DFT results

compound; case; functional; remark; share of the named motion in the band [%]
hydroxylated α-cristobalite SiO₂(101) (single silanols, 4.9 OH/nm²); band of the bend of OH bonded to Si (one mode per cell) at the reacting site after the step O-SiMe3* + GaMe3 → O-GaMe2* + SiMe4 (earlier: SiMe3(NMe2) binds at O-H and loses NMe2 as HNMe2), 1.6 nm² cell; r²SCAN+rVV10; the product may have lower forms; 72